ωB97M-V/SMD//B3LYP-D4 gives the aqueous cleavage of the Ga-O bond of Ga(OH)2(H2O)-OZn(OH)(H2O)2 (a cluster model of an oxide of In, Ga, Zn or Sn, such as IGZO or ITO) by acid hydrolysis with H3O⁺ (3 further explicit waters, etchant at 1 mol/L, hydrolysis) (remark: this method missed its lab check; includes the metal's uptake of water; the metal may hold too few waters; forms with a further bridge, which can be much lower, were left out) a Gibbs energy of the reactant complex relative to the separated reactants (25 °C) of -49.9 kJ/mol, a Gibbs energy of the transition state relative to the separated reactants (Ga-O breaks, 25 °C) of 19.8 kJ/mol and a Gibbs energy of the product complex relative to the separated reactants (25 °C) of -30.5 kJ/mol.
ωB97M-V/SMD//B3LYP-D4 gives the aqueous cleavage of the Zr-O bond of Zr(OH)3-OSi(OH)3 (a cluster model of a silicate of Zr) by water (3 further explicit waters, in pure water, hydrolysis) (remark: this method missed its lab check; includes the metal's uptake of water; the metal may hold too few waters; forms with a further bridge, which can be much lower, were left out) a Gibbs energy of the reactant complex relative to the separated reactants (25 °C) of -38.5 kJ/mol, a Gibbs energy of the transition state relative to the separated reactants (Zr-O breaks, 25 °C) of 16.1 kJ/mol and a Gibbs energy of the product complex relative to the separated reactants (25 °C) of -14.3 kJ/mol.
ωB97M-V/SMD//B3LYP-D4 gives OH⁻ attack on a SiH2F-GeH3 cluster representing SiGe with Si–Ge bond rupture in aqueous medium (3 further explicit waters, etchant at 1 mol/L, associative path) (remark: this method missed its lab check) a Gibbs energy of the reactant complex relative to the separated reactants (25 °C) of 34.7 kJ/mol, a Gibbs energy of the first intermediate relative to the separated reactants (adduct, 25 °C) of -23.2 kJ/mol, a Gibbs energy of the second transition state relative to the separated reactants (Si-Ge breaks, 25 °C) of -21.2 kJ/mol, a Gibbs energy of the second intermediate relative to the separated reactants (with the bond broken and a new group on the center, 25 °C) of -33.3 kJ/mol, a Gibbs energy of the third transition state relative to the separated reactants (H transfer, 25 °C) of -27.2 kJ/mol and a Gibbs energy of the product complex relative to the separated reactants (25 °C) of -106.3 kJ/mol.
r²SCAN-D4/SMD//B3LYP-D4 gives the aqueous cleavage of the Si-O bond of Si(OH)2-O in the ring Si(OH)2O(Si(OH)2O)2 (a cluster model of strained SiO2) by HF (3 further explicit waters, etchant at 1 mol/L, associative path) (remark: this method missed its lab check) a Gibbs energy of the reactant complex relative to the separated reactants (25 °C) of 2.5 kJ/mol, a Gibbs energy of the first transition state relative to the separated reactants (Si-F forms and H transfer, 25 °C) of 37.9 kJ/mol, a Gibbs energy of the intermediate relative to the separated reactants (adduct, 25 °C) of 28.4 kJ/mol, a Gibbs energy of the second transition state relative to the separated reactants (Si-O breaks and H transfer, 25 °C) of 31.3 kJ/mol and a Gibbs energy of the product complex relative to the separated reactants (25 °C) of -8.9 kJ/mol.
ωB97M-V/C-PCM//B3LYP-D4 predicts that the aqueous cleavage of the Si-H bond of SiH(SiH3)2-H (a cluster model of silicon) by F⁻ with NH4⁺ (3 further explicit waters, etchant at 1 mol/L, its parts already together, associative path) (remark: this method missed its lab check) has a Gibbs energy of the reactant complex relative to the separated reactants (25 °C) of 35.6 kJ/mol, a Gibbs energy of the first transition state relative to the separated reactants (Si-F forms, 25 °C) of 68.6 kJ/mol, a Gibbs energy of the intermediate relative to the separated reactants (adduct, 25 °C) of 60.6 kJ/mol, a Gibbs energy of the second transition state relative to the separated reactants (Si-H breaks and H transfer, 25 °C) of 103.8 kJ/mol and a Gibbs energy of the product complex relative to the separated reactants (25 °C) of -9.0 kJ/mol.
r²SCAN-D4/SMD//B3LYP-D4 predicts that the aqueous cleavage of the Si-O bond of Si(OSi(OH)3)(OH)2-OSi(OH)3 (a cluster model of SiO2) by water (3 further explicit waters, in pure water, associative path) (remark: this method missed its lab check) has a Gibbs energy of the reactant complex relative to the separated reactants (25 °C) of -13.1 kJ/mol, a Gibbs energy of the first intermediate relative to the separated reactants (adduct, 25 °C) of 65.4 kJ/mol, a Gibbs energy of the second intermediate relative to the separated reactants (adduct, 25 °C) of 64.4 kJ/mol and a Gibbs energy of the product complex relative to the separated reactants (25 °C) of 4.5 kJ/mol.
LC-ωPBE-D3(BJ)/SMD//B3LYP-D4 gives the aqueous cleavage of the Sn-O bond of Sn(OH)3-OGa(OH)2(H2O) (a cluster model of an oxide of In, Ga, Zn or Sn, such as IGZO or ITO) by water (3 further explicit waters, in pure water, hydrolysis) (remark: this method missed its lab check; includes the metal's uptake of water; the metal may hold too few waters; forms with a further bridge, which can be much lower, were left out) a Gibbs energy of the reactant complex relative to the separated reactants (25 °C) of -58.0 kJ/mol, a Gibbs energy of the transition state relative to the separated reactants (Sn-O breaks, 25 °C) of -15.1 kJ/mol and a Gibbs energy of the product complex relative to the separated reactants (25 °C) of -32.2 kJ/mol.
LC-ωPBE-D3(BJ)/SMD//B3LYP-D4 predicts that the aqueous cleavage of the Si-O bond of Si(CH3)3-OSiH3 (a cluster model of a low-k organosilicate) by acetic acid (3 further explicit waters, etchant at 1 mol/L, associative path) (remark: this method missed its lab check) has a Gibbs energy of the reactant complex relative to the separated reactants (25 °C) of 25.2 kJ/mol, a Gibbs energy of the first transition state relative to the separated reactants (Si-O forms, 25 °C) of 118.6 kJ/mol, a Gibbs energy of the intermediate relative to the separated reactants (adduct, 25 °C) of 114.2 kJ/mol and a Gibbs energy of the product complex relative to the separated reactants (25 °C) of 48.3 kJ/mol.
LC-ωPBE-D3(BJ)/SMD//B3LYP-D4 gives the cleavage of the Ge–H bond in the GeH(SiH3)2–H cluster model of SiGe by HF2⁻ in aqueous solution (3 further explicit waters, etchant at 1 mol/L, direct path with no adduct) (remark: this method missed its lab check) a Gibbs energy of the reactant complex relative to the separated reactants (25 °C) of 25.2 kJ/mol, a Gibbs energy of the transition state relative to the separated reactants (2 Ge-F bonds form, Ge-H breaks and H transfer, 25 °C) of 142.5 kJ/mol and a Gibbs energy of the product complex relative to the separated reactants (25 °C) of 34.0 kJ/mol.
ωB97M-V/C-PCM//B3LYP-D4 predicts that Si-Si scission by F⁻(aq) (Si model cluster: SiH2(OH)-SiH2OH) (3 further explicit waters, etchant at 1 mol/L, associative path) (remark: this method missed its lab check) has a Gibbs energy of the reactant complex relative to the separated reactants (25 °C) of 6.7 kJ/mol, a Gibbs energy of the first transition state relative to the separated reactants (Si-F forms, 25 °C) of 28.0 kJ/mol, a Gibbs energy of the first intermediate relative to the separated reactants (adduct, 25 °C) of 16.0 kJ/mol, a Gibbs energy of the second transition state relative to the separated reactants (Si-Si breaks, 25 °C) of 52.1 kJ/mol, a Gibbs energy of the second intermediate relative to the separated reactants (with the bond broken and a new group on the center, 25 °C) of 42.5 kJ/mol and a Gibbs energy of the product complex relative to the separated reactants (25 °C) of -104.4 kJ/mol.
LC-ωPBE-D3(BJ)/SMD//B3LYP-D4 gives the attack of HF(aq) that breaks the Si–N bond of Si(OH)2F-NHSiH3 (a cluster representing silicon nitride) (3 further explicit waters, etchant at 1 mol/L, associative path) (remark: this method missed its lab check) a Gibbs energy of the reactant complex relative to the separated reactants (25 °C) of 17.5 kJ/mol, a Gibbs energy of the first transition state relative to the separated reactants (Si-F forms and 2 H transfers, 25 °C) of 41.7 kJ/mol, a Gibbs energy of the first intermediate relative to the separated reactants (adduct, 25 °C) of 21.7 kJ/mol, a Gibbs energy of the second transition state relative to the separated reactants (H transfer, 25 °C) of 21.4 kJ/mol, a Gibbs energy of the second intermediate relative to the separated reactants (adduct, 25 °C) of -14.3 kJ/mol and a Gibbs energy of the third transition state relative to the separated reactants (Si-N breaks, 25 °C) of 0.8 kJ/mol.
ωB97M-V/C-PCM//B3LYP-D4 gives the cleavage of the Si–O bond in the Hf silicate model cluster Si(OH)3-OHf(OH)3 by aqueous HF2⁻ (3 further explicit waters, etchant at 1 mol/L, associative path) (remark: this method missed its lab check; includes the metal's uptake of water; the metal may hold too few waters; forms with a further bridge, which can be much lower, were left out) a Gibbs energy of the reactant complex relative to the separated reactants (25 °C) of -70.7 kJ/mol, a Gibbs energy of the first transition state relative to the separated reactants (Si-F forms and H transfer, 25 °C) of -23.0 kJ/mol, a Gibbs energy of the intermediate relative to the separated reactants (adduct, 25 °C) of -51.4 kJ/mol, a Gibbs energy of the second transition state relative to the separated reactants (Si-O breaks, 25 °C) of -49.2 kJ/mol and a Gibbs energy of the product complex relative to the separated reactants (25 °C) of -99.4 kJ/mol.
ωB97M-V/SMD//B3LYP-D4 predicts that the aqueous-phase attack of the OH⁻ ion that cleaves the Si–N bond of Si(NHSiH3)(NH2)2-NHSiH3 (a cluster representing silicon nitride) (3 further explicit waters, etchant at 1 mol/L, associative path) (remark: this method missed its lab check) has a Gibbs energy of the reactant complex relative to the separated reactants (25 °C) of 29.7 kJ/mol, a Gibbs energy of the first transition state relative to the separated reactants (Si-O forms, 25 °C) of 58.1 kJ/mol, a Gibbs energy of the first intermediate relative to the separated reactants (adduct, 25 °C) of 32.2 kJ/mol, a Gibbs energy of the second transition state relative to the separated reactants (H transfer, 25 °C) of 58.8 kJ/mol, a Gibbs energy of the second intermediate relative to the separated reactants (adduct, 25 °C) of 51.2 kJ/mol and a Gibbs energy of the product complex relative to the separated reactants (25 °C) of -10.7 kJ/mol.
ωB97M-V/SMD//B3LYP-D4 gives the oxidative reaction of CH3C(O)OOH with the Si–H bond of Si(SiH3)F2–H (a molecular model of silicon) in aqueous medium (3 further explicit waters, etchant at 1 mol/L, multistep oxidation) (remark: this method missed its lab check) a Gibbs energy of the reactant complex relative to the separated reactants (25 °C) of 22.2 kJ/mol, a Gibbs energy of the first transition state relative to the separated reactants (Si-O forms and H transfer, 25 °C) of 29.6 kJ/mol, a Gibbs energy of the intermediate relative to the separated reactants (adduct, 25 °C) of 28.5 kJ/mol, a Gibbs energy of the second transition state relative to the separated reactants (H-O forms, Si-H breaks, O-O breaks and H transfer, 25 °C) of 76.2 kJ/mol and a Gibbs energy of the product complex relative to the separated reactants (25 °C) of -443.3 kJ/mol.
LC-ωPBE-D3(BJ)/SMD//B3LYP-D4 gives the aqueous oxidation of the Si-Si bond of SiH(OH)-SiH2 in the ring SiH(OH)(SiH2)4 (a cluster model of amorphous silicon) by H2O2 (3 further explicit waters, etchant at 1 mol/L, multistep oxidation) (remark: this method missed its lab check) a Gibbs energy of the reactant complex relative to the separated reactants (25 °C) of 23.7 kJ/mol, a Gibbs energy of the first transition state relative to the separated reactants (Si-O forms and 3 H transfers, 25 °C) of 78.2 kJ/mol, a Gibbs energy of the intermediate relative to the separated reactants (adduct, 25 °C) of 76.7 kJ/mol, a Gibbs energy of the second transition state relative to the separated reactants (Si-O forms, Si-Si breaks, O-O breaks and H transfer, 25 °C) of 107.1 kJ/mol and a Gibbs energy of the product complex relative to the separated reactants (25 °C) of -502.5 kJ/mol.
ωB97M-V/SMD//B3LYP-D4 gives the aqueous cleavage of the Si-C bond of Si(OH)3-C≡CH (a cluster model of a low-k film, as made or after a plasma) by HF2⁻ (3 further explicit waters, etchant at 1 mol/L, associative path) (remark: this method missed its lab check) a Gibbs energy of the reactant complex relative to the separated reactants (25 °C) of 4.4 kJ/mol, a Gibbs energy of the first transition state relative to the separated reactants (Si-F forms, 25 °C) of 46.6 kJ/mol, a Gibbs energy of the first intermediate relative to the separated reactants (adduct, 25 °C) of 23.6 kJ/mol, a Gibbs energy of the second transition state relative to the separated reactants (Si-C breaks, 25 °C) of 54.1 kJ/mol, a Gibbs energy of the second intermediate relative to the separated reactants (with the bond broken and a new group on the center, 25 °C) of 29.4 kJ/mol and a Gibbs energy of the third transition state relative to the separated reactants (2 H transfers, 25 °C) of 38.8 kJ/mol.
r²SCAN-D4/SMD//B3LYP-D4 predicts that the aqueous cleavage of the In-O bond of In(OH)2(H2O)-OIn(OH)2(H2O) (a cluster model of In2O3) by oxalic acid (3 further explicit waters, etchant at 1 mol/L, a path on which the metal first binds the new group) (remark: this method missed its lab check; includes the metal's uptake of water; the metal may hold too few waters; forms with a further bridge, which can be much lower, were left out) has a Gibbs energy of the reactant complex relative to the separated reactants (25 °C) of -91.5 kJ/mol, a Gibbs energy of the first transition state relative to the separated reactants (In-O forms, 25 °C) of -52.8 kJ/mol, a Gibbs energy of the first intermediate relative to the separated reactants (with the bond whole and a new group other than water on the metal, 25 °C) of -124.5 kJ/mol, a Gibbs energy of the second transition state relative to the separated reactants (In-O forms, 25 °C) of -96.0 kJ/mol, a Gibbs energy of the second intermediate relative to the separated reactants (with the bond whole and a new group other than water on the metal, 25 °C) of -148.7 kJ/mol and a Gibbs energy of the product complex relative to the separated reactants (25 °C) of -106.2 kJ/mol.
ωB97M-V/C-PCM//B3LYP-D4 gives the aqueous cleavage of the B-O bond of [B(OH)3-OSiH3]⁻ (a cluster model of borosilicate glass) by water (3 further explicit waters, in pure water, dissociative path) (remark: this method missed its lab check) a Gibbs energy of the reactant complex relative to the separated reactants (25 °C) of -7.2 kJ/mol, a Gibbs energy of the first transition state relative to the separated reactants (B-O breaks, 25 °C) of 30.3 kJ/mol, a Gibbs energy of the intermediate relative to the separated reactants (with the bond broken and nothing in its place, 25 °C) of -5.4 kJ/mol, a Gibbs energy of the second transition state relative to the separated reactants (B-O forms, 25 °C) of 31.8 kJ/mol and a Gibbs energy of the product complex relative to the separated reactants (25 °C) of 7.1 kJ/mol.
ωB97M-V/C-PCM//B3LYP-D4 gives the reaction of HF with InF2(H2O)–OIn(OH)2(H2O) (model compound for In2O3) that cleaves the In–O linkage in aqueous solution (3 further explicit waters, etchant at 1 mol/L, a path on which the metal first binds the new group) (remark: this method missed its lab check; includes the metal's uptake of water; the metal may hold too few waters; forms with a further bridge, which can be much lower, were left out) a Gibbs energy of the reactant complex relative to the separated reactants (25 °C) of -69.1 kJ/mol, a Gibbs energy of the first transition state relative to the separated reactants (In-F forms, 25 °C) of -63.7 kJ/mol, a Gibbs energy of the intermediate relative to the separated reactants (with the bond whole and a new group other than water on the metal, 25 °C) of -126.7 kJ/mol, a Gibbs energy of the second transition state relative to the separated reactants (In-O breaks and H transfer, 25 °C) of -69.7 kJ/mol and a Gibbs energy of the product complex relative to the separated reactants (25 °C) of -66.4 kJ/mol.
r²SCAN-D4/SMD//B3LYP-D4 predicts that the reaction of HF with Ge(GeH3)(SiH3)(OH)–SiH3 (model compound for SiGe) that cleaves the Ge–Si linkage in aqueous solution (3 further explicit waters, etchant at 1 mol/L, direct path with no adduct) (remark: this method missed its lab check) has a Gibbs energy of the reactant complex relative to the separated reactants (25 °C) of 14.4 kJ/mol, a Gibbs energy of the transition state relative to the separated reactants (Ge-F forms, Ge-Si breaks and 2 H transfers, 25 °C) of 146.6 kJ/mol and a Gibbs energy of the product complex relative to the separated reactants (25 °C) of -1.1 kJ/mol.
LC-ωPBE-D3(BJ)/SMD//B3LYP-D4 gives the aqueous cleavage of the Si-O bond of Si(OH)-O at a corner of the prism Si6O9, on the edge between its two triangles, whose other corners bear H (a cluster model of SiO2) by HF2⁻ (3 further explicit waters, etchant at 1 mol/L, associative path) (remark: this method missed its lab check) a Gibbs energy of the reactant complex relative to the separated reactants (25 °C) of 17.2 kJ/mol, a Gibbs energy of the first transition state relative to the separated reactants (Si-F forms, 25 °C) of 46.1 kJ/mol, a Gibbs energy of the first intermediate relative to the separated reactants (adduct, 25 °C) of 24.0 kJ/mol, a Gibbs energy of the second transition state relative to the separated reactants (Si-F forms and H transfer, 25 °C) of 65.0 kJ/mol, a Gibbs energy of the second intermediate relative to the separated reactants (adduct, 25 °C) of 57.4 kJ/mol and a Gibbs energy of the product complex relative to the separated reactants (25 °C) of 16.2 kJ/mol.
ωB97M-V/C-PCM//B3LYP-D4 predicts that the aqueous cleavage of the Ge-Ge bond of Ge(GeH3)(OH)2-GeH3 (a cluster model of germanium) by two HF (3 further explicit waters, etchant at 1 mol/L, its parts already together, associative path) (remark: this method missed its lab check) has a Gibbs energy of the reactant complex relative to the separated reactants (25 °C) of 29.0 kJ/mol, a Gibbs energy of the intermediate relative to the separated reactants (adduct, 25 °C) of 54.8 kJ/mol, a Gibbs energy of the second transition state relative to the separated reactants (Ge-Ge breaks and 3 H transfers, 25 °C) of 152.5 kJ/mol and a Gibbs energy of the product complex relative to the separated reactants (25 °C) of 4.4 kJ/mol.
PBE0-D3(BJ)/SMD//B3LYP-D4 gives Ge–O hydrolysis (cluster: GeCl3-OGeH3, model for: GeO2, reagent and solvent: water) (3 further explicit waters, in pure water, associative path) (remark: this method missed its lab check) a Gibbs energy of the reactant complex relative to the separated reactants (25 °C) of 26.2 kJ/mol, a Gibbs energy of the first intermediate relative to the separated reactants (adduct, 25 °C) of 23.6 kJ/mol, a Gibbs energy of the second transition state relative to the separated reactants (H transfer, 25 °C) of 29.4 kJ/mol, a Gibbs energy of the second intermediate relative to the separated reactants (adduct, 25 °C) of 24.5 kJ/mol, a Gibbs energy of the third intermediate relative to the separated reactants (adduct, 25 °C) of 27.1 kJ/mol and a Gibbs energy of the product complex relative to the separated reactants (25 °C) of 20.4 kJ/mol.
r²SCAN-D4/SMD//B3LYP-D4 predicts that the aqueous-phase attack of the HF2⁻ ion that cleaves the Si–N bond of Si(NHSiH3)2(NH2)-NH2 (a cluster representing silicon nitride) (3 further explicit waters, etchant at 1 mol/L, associative path) (remark: this method missed its lab check) has a Gibbs energy of the reactant complex relative to the separated reactants (25 °C) of 12.0 kJ/mol, a Gibbs energy of the first transition state relative to the separated reactants (Si-F forms, 25 °C) of 26.8 kJ/mol, a Gibbs energy of the first intermediate relative to the separated reactants (adduct, 25 °C) of -30.6 kJ/mol, a Gibbs energy of the second intermediate relative to the separated reactants (adduct, 25 °C) of -30.8 kJ/mol, a Gibbs energy of the second transition state relative to the separated reactants (Si-N breaks, 25 °C) of -13.2 kJ/mol and a Gibbs energy of the product complex relative to the separated reactants (25 °C) of -59.9 kJ/mol.
r²SCAN-D4/SMD//B3LYP-D4 predicts that the Si–Si bond-breaking reaction between water and SiH(GeH3)(SiH3)-SiH3 (a cluster representing SiGe) under aqueous conditions (3 further explicit waters, in pure water, direct path with no adduct) (remark: this method missed its lab check) has a Gibbs energy of the reactant complex relative to the separated reactants (25 °C) of 22.2 kJ/mol, a Gibbs energy of the transition state relative to the separated reactants (Si-O forms, Si-Si breaks and 4 H transfers, 25 °C) of 137.8 kJ/mol and a Gibbs energy of the product complex relative to the separated reactants (25 °C) of -26.4 kJ/mol.